optB88-vdW//r2SCAN+rVV10 predicts that a full inhibitor layer of hexanethiol (bound by HexSH → C6H13S* + ½ H2) on bare tungsten(110) (1.48 nm² cell, 6.1 molecules per nm²) (remark: r2SCAN+rVV10 missed its lab check on layers' densities and losses) has an average reaction energy per molecule of -2.66 eV and a reaction energy for re-adsorption of the most weakly bound molecule of -2.75 eV.
RPBE//r2SCAN+rVV10 predicts that a full inhibitor layer of aniline (bound by aniline → C6H6N* + ½ H2) on Ru(0001) with a (2×2) overlayer of 0.25 ML O in hcp hollow sites (1.76 nm² cell, 4.0 molecules per nm²) (remark: r2SCAN+rVV10 missed its lab check on layers' densities and losses) has an average reaction energy per molecule of 0.66 eV and a reaction energy for re-adsorption of the most weakly bound molecule of 1.17 eV.
HSE06-D3(BJ)//r2SCAN+rVV10 predicts that a full inhibitor layer of butanethiol (bound by BuSH + OH* → C4H9S* + H2O) on amorphous HfO2 with 6.7 OH per nm² (1.19 nm² cell, 3.3 molecules per nm²) (remark: r2SCAN+rVV10 missed its lab check on layers' densities and losses; one patch of a glass that a learned potential made) has an average reaction energy per molecule of -0.39 eV and a reaction energy for re-adsorption of the most weakly bound molecule of -0.31 eV.
RPBE//r2SCAN+rVV10 gives a full inhibitor layer of (dimethylamino)trimethylsilane (bound by SiMe3(NMe2) → SiC5H14N* + ½ H2) on bare Cu(111) (1.48 nm² cell, 2.7 molecules per nm²) (remark: r2SCAN+rVV10 missed its lab check on layers' densities and losses; the full layer is unfavourable at 200 °C and 100 Pa; the full layer's count is a toss-up; this layer may not form) an average reaction energy per molecule of 1.94 eV and a reaction energy for re-adsorption of the most weakly bound molecule of 2.19 eV.
r2SCAN+rVV10 predicts that a full inhibitor layer of (dimethylamino)dimethyl(3,3,3-trifluoropropyl)silane (bound by SiMe2(C2H4CF3)(NMe2) + H* → SiC5H10F3* + C2H7N) on a-Al2O3 (7.2 OH/nm²) (1.11 nm² cell, 1.8 molecules per nm²) (remark: this method missed its lab check on layers' densities and losses; one patch of a glass that a learned potential made; the slab has a lower form) has an average reaction energy per molecule of -1.33 eV and a reaction energy for re-adsorption of the most weakly bound molecule of -1.35 eV.
rev-vdW-DF2//r2SCAN+rVV10 gives a full inhibitor layer of 1,2-ethanedithiol (bound by ethanedithiol → C2H5S2* + H*, opening a bond of the surface) on a-SiO2 (4.1 OH/nm²) (1.45 nm² cell, 3.4 molecules per nm²) (remark: r2SCAN+rVV10 missed its lab check on layers' densities and losses; one patch of a glass that a learned potential made; sensitive to the site; the slab has a lower form; this layer may not form) an average reaction energy per molecule of -0.43 eV and a reaction energy for re-adsorption of the most weakly bound molecule of -0.39 eV.
optB88-vdW//r2SCAN+rVV10 gives a full inhibitor layer of benzotriazole (bound by benzotriazole → C6H4N3* + ½ H2) on bare TiN(100) slab (1.78 nm² cell, 5.0 molecules per nm²) (remark: r2SCAN+rVV10 missed its lab check on layers' densities and losses; its electronic state is in doubt) an average reaction energy per molecule of -2.04 eV and a reaction energy for re-adsorption of the most weakly bound molecule of -1.25 eV.
HSE06-D3(BJ)//r2SCAN+rVV10 gives a full inhibitor layer of 3-hexyne (bound by hexyne + H* → C6H11*) on a-Ta2O5 (4.7 OH/nm²) (1.27 nm² cell, 3.1 molecules per nm²) (remark: r2SCAN+rVV10 missed its lab check on layers' densities and losses; one patch of a glass that a learned potential made; the slab has a lower form; this layer may not form) an average reaction energy per molecule of -1.99 eV and a reaction energy for re-adsorption of the most weakly bound molecule of -1.99 eV.
RPBE//r2SCAN+rVV10 predicts that a full inhibitor layer of butylamine (bound by BuNH2 → C4H10N* + ½ H2) on bare Mo(110) (1.54 nm² cell, 5.9 molecules per nm²) (remark: r2SCAN+rVV10 missed its lab check on layers' densities and losses) has an average reaction energy per molecule of -0.06 eV and a reaction energy for re-adsorption of the most weakly bound molecule of 0.88 eV.
optB88-vdW//r2SCAN+rVV10 gives a full inhibitor layer of methanethiol (bound by MeSH + NH2* → CH3S* + NH3) on a-Si3N4 with an areal density of 4.3 per nm² for NH2 and 4.3 per nm² for NH (1.16 nm² cell, 3.4 molecules per nm²) (remark: r2SCAN+rVV10 missed its lab check on layers' densities and losses; one patch of a glass that a learned potential made; the slab has a lower form; this layer may not form) an average reaction energy per molecule of -0.16 eV and a reaction energy for re-adsorption of the most weakly bound molecule of -0.05 eV.
r2SCAN+rVV10 predicts that a full inhibitor layer of pyridine (bound by pyridine → C5H4N* + H*) on clean C54-TiSi2(001) (1.57 nm² cell, 3.8 molecules per nm²) (remark: this method missed its lab check on layers' densities and losses; the slab has a lower form) has an average reaction energy per molecule of -1.42 eV and a reaction energy for re-adsorption of the most weakly bound molecule of -0.76 eV.